{"formula": "F at an interstitial site in amorphous In-Ga-Zn oxide (In:Ga:Zn = 3:2:1 at. ratio)", "case": "site-averaged", "xc": "HISS + transition-state theory with r2SCAN prefactors", "remark": "a learned potential made the glass; not checked against measurements; a lower hop is often missed; one hop doesn't show how mobile it is", "log10 of the lowest-barrier hop rate per second, charge -1, F moving to another site, at 100 °C": -1.0, "log10 of the lowest-barrier hop rate per second, charge -1, F moving to another site, at 250 °C": 3.0, "log10 of the lowest-barrier hop rate per second, charge -1, F moving to another site, at 400 °C": 5.3}
{"formula": "hexagonal boron nitride", "case": "Be-N pair (Be(B)–N(B)), at the measured lattice, charge 0, spin 1/2, about Cs symmetry, nucleus: N with 3 B at 1.43 to 1.44 Å, 2.89 Å from the atom with the most spin", "xc": "DD-PBE0 on HSE06 geometries", "¹⁴N isotropic hyperfine coupling constant [MHz]": 1.17, "nitrogen-14 anisotropic hyperfine parameter (A∥ − a)/2 [MHz]": 1.68, "atomic spin population (Voronoi partitioning) [electrons]": 0.030}
{"formula": "zinc-blende GaAs", "sg": "F-43m", "case": "Se on As's site next to interstitial H, charge +1, spin 1/2, about C3v symmetry, nucleus: Se with 1 H at 1.76 Å and 3 Ga at 2.52 to 2.53 Å, part of the defect and with the most spin", "xc": "HSE06", "remark": "this charge is never the stable one; the isotropic part lacks core polarization; in a test radical the isotropic part was over 25% off the all-electron value", "isotropic ⁷⁷Se hyperfine coupling constant [MHz]": 320, "⁷⁷Se dipolar hyperfine constant T (A∥ = A_iso + 2T) [MHz]": 203}
{"formula": "cyclo[CH2CH2CH2CH2CH2]* on Al-terminated Ni2Al3(10-11)", "xc": "rev-vdW-DF2", "remark": "this method missed its lab check on binding energies", "Gibbs adsorption energy within the harmonic approximation at 200 °C and 10 Pa [eV]": 0.69, "Gibbs adsorption energy within the harmonic approximation at 300 °C and 10 Pa [eV]": 0.92, "Gibbs adsorption energy within the harmonic approximation at 400 °C and 10 Pa [eV]": 1.14}
{"formula": "amorphous Ga-Zn-O with Ga:Zn = 1:2", "case": "Ga atom (bonded to 4 O; 2.49 Å from the defect) at interstitial H (charge -1; as a hydroxyl; nearest metals Zn at 2.5 Å, Ga at 2.5 Å, Zn at 2.6 Å, Zn at 2.7 Å and Zn at 3.0 Å)", "xc": "r2SCAN", "remark": "such values missed their lab check; a learned potential made the glass; metals trap two of the electrons, and in HSE06 such forms are almost never as stable as charge +1; includes a lasting rearrangement of the glass", "nuclear quadrupole coupling constant C_Q of ⁷¹Ga [MHz]": 21.6, "quadrupolar asymmetry parameter ηQ": 0.72}
{"formula": "reaction Ru(chd)(CO)3* → Ru(cyclo[CH2CHCHCHCHCH])(CO)3* + H* on Al-terminated RuAl(100) precovered with 6.2 CH3 per nm²", "case": "1.61 nm² cell, chd: 1,3-cyclohexadiene", "xc": "harmonic transition-state theory on rev-vdW-DF2", "remark": "this method missed its lab check on clean surfaces' barriers; the barrier may be too high, as the path starts above the reactants' lowest state; may be too fast, as any rise to the separated fragments isn't counted", "lg(k_fwd/s⁻¹) at 200 °C": -11.7, "lg(k_fwd/s⁻¹) at 300 °C": -7.8, "lg(k_fwd/s⁻¹) at 400 °C": -5.0, "log10 of the reactive sticking probability at 300 °C, assuming no blocking by the layer": -20.9}
{"formula": "*SiH2N(C(CH3)(NCH3))(CH3) → *SiHN(C(CH3)(NCH3))(CH3) + *H on CoSi2(110) (Co/Si-term.)", "xc": "harmonic transition-state theory on RPBE//rev-vdW-DF2", "lg(k_fwd/s⁻¹) at 200 °C": 12.2, "lg(k_fwd/s⁻¹) at 300 °C": 12.4, "lg(k_fwd/s⁻¹) at 400 °C": 12.5, "log10 kb (s⁻¹ per site, unit coverages) at 300 °C": 12.5}
{"formula": "In diffusion along the coincidence interface of Cu(111) with Ru(0001)", "case": "matched at 13:12 surface cells, rotated by 16.1°, Ru strained by -2.7% and -2.7%", "xc": "RPBE", "remark": "the same calculation in r2SCAN missed its lab check; an idealized interface", "energy difference between substitutional In and the most stable state of In there [eV]": 0.00, "energy of the In–vacancy pair on the Cu lattice sites above the In ground-state configuration there [eV]": 0.53}
{"formula": "short-circuited TiB2(0001)/Hf0.5Zr0.5O2(001)/TiB2(0001) capacitor with a polar Pca2_1 film and Ti-terminated electrodes", "case": "8 cation planes thick, ordered alloy, AlB2-type TiB2 strained to fit the film, abrupt single-domain model, polarization counted from cubic fluorite, polarized from bottom to top, with one O moved from the film's outermost layer into the electrode at the bottom interface, one per 79 Å², neutral cell", "xc": "PBEsol on r2SCAN+rVV10 geometries", "remark": "the same calculation in r2SCAN+rVV10 missed its lab check; includes a change in the film far from the defect", "energy cost of moving the O atom from the film into the electrode [eV]": 7.19}
{"formula": "β-Ga2O3", "sg": "C2/m", "case": "Ba on Ga's site, tetrahedral Ga site, charge -1, no free-carrier scattering, averaged over directions", "xc": "PBEsol (partly with r2SCAN force constants) + T-matrix and Boltzmann transport", "remark": "the same calculation in r2SCAN missed its lab check on dopants that give free carriers; the defect's scattering is probably a little low", "κ_lat(300 K) at a defect concentration of 1×10¹⁷ cm⁻³ [W/(m K)]": 16.9, "κL at 300 K with 1 × 10¹⁸ defects/cm³ [W/(m K)]": 16.7, "lattice thermal conductivity at 300 K for a defect concentration of 1 × 10¹⁹ cm⁻³ [W/(m K)]": 15.2, "phonon thermal conductivity at 300 K and a defect density of 1 × 10²⁰ cm⁻³ [W/(m K)]": 10.1, "300 K lattice thermal conductivity at a defect density of 1E21 cm-3 [W/(m K)]": 4.29}
{"formula": "(100) face of palladium with one hydrogen atom incorporated substitutionally in its first atomic layer", "case": "H relaxed to one side of the vacancy, including the energy of vacancy formation", "xc": "rev-vdW-DF2", "remark": "this method missed its lab check on pure metals", "replacement energy of Pd by H, with ½ H2(g) as the H source and solid Pd as the Pd reservoir [eV]": 0.18, "ΔE_seg (this site minus the equivalent site at 3.9 Å depth) [eV]": -0.80}
{"formula": "dissociation of adsorbed Rh(cod) into adsorbed Rh and adsorbed cod on rhodium(100)", "case": "cod: 1,5-cyclooctadiene", "xc": "harmonic transition-state theory on optB88-vdW//rev-vdW-DF2", "remark": "the same calculation in rev-vdW-DF2 missed its lab check on barriers; the path may rise further; only an estimate, as no saddle converged", "lg(k_fwd/s⁻¹) at 200 °C": -2.2, "lg(k_fwd/s⁻¹) at 300 °C": 0.4, "lg(k_fwd/s⁻¹) at 400 °C": 2.2, "log10 kb (s⁻¹ per site, unit coverages) at 300 °C": 3.7}
{"formula": "elementary step SiI3OCH3* → SiI2OCH3* + I* on the Si-terminated (210) surface of HfSi (cell with b < c < a)", "xc": "RPBE//rev-vdW-DF2", "remark": "not checked against measurements; an adsorbate has partly split", "reaction energy with each species adsorbed separately [eV]": -0.83}
{"formula": "rhombohedral perovskite lanthanum aluminium oxide", "case": "N-H pair (N(O)–H(i)), charge 0, C1 symmetry, local vibrational mode: the highest of 2, mainly a stretch of N-H", "xc": "r2SCAN", "change in harmonic wavenumber upon deuteration at the defect's H site [cm-1]": -969.4, "harmonic frequency ratio r = ω(H)/ω(D) for deuterium substitution of the defect's hydrogen": 1.372, "Δω_harm (¹⁴N → ¹⁵N at the defect N) [cm-1]": -7.2}
{"formula": "fourth transition state in the aqueous cleavage of the Si-O bond of SiF3-OAl(OH)3⁻ (a cluster model of a silicate of Al) by OH⁻", "case": "3 further explicit waters, etchant at 1 mol/L, associative path; at this point: Si-O forms", "xc": "ωB97M-V/SMD//B3LYP-D4", "remark": "continuum solvation is poor at so high a charge", "bond order (Wiberg) of the Si–O linkage to the departing fragment": 0.56, "charge of the central Si in Knizia's intrinsic atomic orbital scheme [e]": 1.97, "leaving O atom charge (IAO) [e]": -0.85, "Wiberg bond order of the Si–O bond being formed": 0.09}
{"formula": "N added to a regular C-C bond near the SiO2/4H-SiC polar-face interface (model 4)", "case": "depth 1.1 Å in the 4H-SiC, SiO2 on Si-face (0001), interface 1", "xc": "HISS", "remark": "one site in one model; one charge is only metastable; the defect moves or rebonds away from this site; the same calculation in HSE06 missed its lab check", "Et − Ev (+3/+2), 4H-SiC [eV]": -0.55}
{"formula": "amorphous In-Ga-Zn oxide (In:Ga:Zn = 2:3:1)", "case": "O atom (bonded to 2 In and 1 Ga; 3.09 Å from the defect) at an O vacancy with one H 2.9 Å away (charge -1; as H on metal; the missing O was bonded to 2 In and 2 Ga; the metals nearest to the vacant site are Zn at 0.9 Å, In at 2.2 Å, In at 2.4 Å, Ga at 2.6 Å and Zn at 3.4 Å)", "xc": "r2SCAN", "remark": "such values missed their lab check; a learned potential made the glass; metals trap two of the electrons, and in HSE06 such forms are almost never as stable as charge +1", "oxygen-17 quadrupolar coupling C_Q [MHz]": 4.93, "quadrupolar asymmetry parameter ηQ": 0.61}
{"formula": "NbAl3", "sg": "I4/mmm", "case": "D022 structure, in shear on (010) along [100], other stresses relaxed", "xc": "r2SCAN", "shear component of the Cauchy stress at an imposed shear strain of 21% [GPa]": 24.6, "shear component of the Cauchy stress at an imposed shear strain of 24.5% [GPa]": 26.2, "shear component of the Cauchy stress at an imposed shear strain of 26.3% [GPa]": 26.3, "shear component of the Cauchy stress at an imposed shear strain of 28% [GPa]": 26.2, "shear component of the Cauchy stress at an imposed shear strain of 29.8% [GPa]": 25.6, "shear component of the Cauchy stress at an imposed shear strain of 31.5% [GPa]": 24.7}
{"formula": "hafnium(IV) silicate", "sg": "I4_1/amd", "case": "F-vacancy pair (F(O)–V(Hf)), charge 0, spin 1/2, about C1 symmetry, nucleus: Si with 4 O at 1.60 to 1.69 Å, 1.69 Å from the atom with the most spin", "xc": "HSE06", "remark": "this charge is never the stable one; the isotropic part lacks core polarization", "isotropic ²⁹Si hyperfine parameter A_iso [MHz]": 33.0, "anisotropic part b of the silicon-29 hyperfine interaction (where A∥ = a + 2b) [MHz]": -0.99}
{"formula": "antipolar o-phase (Pbca) of ZrO2 in which N replaces 3.12% of the host anions and charge-balancing vacancies take up 1.56% of the O sublattice", "case": "sharing the in-plane lattice of the polar phase's (001) film at -2% biaxial strain, in the orientation where its own energy is lowest, Zr32O61N2 computational cell", "xc": "r2SCAN+rVV10", "volume per cation [Å3]": 33.76, "σ∥ (mean in-plane stress, tensile positive) [GPa]": -0.5}
{"formula": "amorphous In-Ga oxide (In:Ga = 1:5)", "case": "Ga atom (bonded to 4 O; 3.59 Å from the defect) (the higher in coupling of 2 such) at an O vacancy holding one H (charge +1; as H on metal; the missing O was bonded to 3 Ga; nearest metals Ga at 1.9 Å, Ga at 2.1 Å, Ga at 2.4 Å, Ga at 3.4 Å and Ga at 3.6 Å)", "xc": "HSE06 on r2SCAN geometries", "remark": "such values missed their lab check; a learned potential made the glass; includes a lasting rearrangement of the glass", "nuclear quadrupole coupling constant C_Q of ⁷¹Ga [MHz]": 24.6}
{"formula": "hafnium zirconate", "sg": "Pc", "case": "F-F pair (F(O)–F(O)), polar orthorhombic phase, Hf and Zr in alternate (001) planes, charge +1, spin 1/2, on the O site with 1 Hf and 2 Zr at a mean 2.11 Å and the O site with 2 Hf and 1 Zr at a mean 2.11 Å, about C1 symmetry, nucleus: Zr with 7 O at 2.06 to 2.26 Å, 3.42 Å from the atom with the most spin", "xc": "PBEsol on HSE06 geometries", "remark": "hardly checked against measurements for such a metal; this charge is never the stable one; much of the isotropic part may be the PAW potential's error; the isotropic part is numerically unsure by about 3 MHz; the orbital term is left out, and may be large; the isotropic part lacks core polarization", "a_iso(⁹¹Zr) [MHz]": -16.3}
{"formula": "one F atom replacing one O atom in amorphous In-Zn oxide (In:Zn atomic ratio 1:5)", "case": "O site originally coordinated by four Zn atoms at 1.93, 1.99, 2.04 and 2.07 Å", "xc": "HSE06", "remark": "a learned potential made the glass; not checked against measurements; one site in one model; one of its charges may have a lower form; in a larger cell the conduction band may take its electrons", "charge-state transition level (1+/1-) under the CBM [eV]": -1.46}
{"formula": "CH3CH2I* dissociation to CH3CHI* + H* on O/Ru(0001) with 9.8 O atoms/nm²", "case": "slab area 1.02 × 10⁻¹⁴ cm² per cell", "xc": "r2SCAN+rVV10//rev-vdW-DF2", "remark": "the same calculation in rev-vdW-DF2 missed its lab check on clean surfaces' barriers; the layer rearranges into a higher form than its reference, and a lower one may exist; any barrier to entering the layer is left out", "transition-state energy referenced to the vapour-phase reactant [eV]": -0.16}